Computed values

compound & space group & case & method & remark & quadrupole coupling eQVzz/h of ⁶⁹Ga [MHz] & net spin on the atom (in its Voronoi cell) [electrons] \\
\hline
wurtzite GaN & P63mc & Ga on N's site, charge +3, spin 1/2, about Cs symmetry, nucleus: Ga with 3 N at 1.89 Å, 3.38 Å from the atom with the most spin & PBEsol on HSE06 geometries & this charge is never the stable one & 84.7 & 0.043 \\